crystal  case  method  remark  result
(101)-oriented alpha-cristobalite SiO2 with 4.9 Q3 Si-OH surface sites per nm²  band of the bend of OH bonded to Hf and Si (one mode per cell) at the reacting site after the step O-HfI3* + H → O-HfI2* + HI (earlier: HfI4 binds at O-H and loses I as HI), in-plane cell area of 1.6 nm²  rev-vdW-DF2  not checked against measurements; the product may have lower forms  I_IR per cell (E ⊥ surface) 86 km/mol
a-InGaZnO4 (6.9 OH/nm²)  band of the Ga-O stretch of O bonded to two Ga and In (mixed with the In-O stretch of O bonded to two Ga and In; one mode per cell) at the reacting site after the step O-GaMe2* + H2O → O-GaMe(OH)* + CH4 (earlier: GaMe3 binds at O-H and loses Me as CH4), in-plane cell area of 1.2 nm²  r2SCAN+rVV10  not checked against measurements; one small patch, and a learned potential made the glass; the product may have lower forms  I_IR per cell (E ⊥ surface) 14 km/mol
otherwise H-covered Si(110)  band of the bend of SiH bonded to three Si (2 modes per cell) at the reacting site before the step Cl* + H* → HCl(g) (at two top atoms that face each other across a trough (Ge-Cl and Ge-H)), 1.3 nm² cell  rev-vdW-DF2  not checked against measurements  I_IR per cell (E ⊥ surface) 1.4 km/mol
β-phase Si3N4 (0001) surface with areal densities of 6.0 NH2/nm² and 6.0 NH/nm²  band of the scissor of NH2 bonded to Hf and Si (one mode per cell) at the reacting site after the step N-Hf(NH2)(NMe2)2* + NH3 → N-Hf(NH2)2(NMe2)* + HNMe2 (earlier: Hf(NMe2)4 binds at N-H and loses NMe2 as HNMe2, then NH3 replaces the grafted group's NMe2 with NH2, releasing HNMe2), in-plane cell area of 1.5 nm²  PBEsol  not checked against measurements; another conformer than in r2SCAN+rVV10; the product may have lower forms; rough, from few k-points  in-plane IR intensity per cell (x + y) 65 km/mol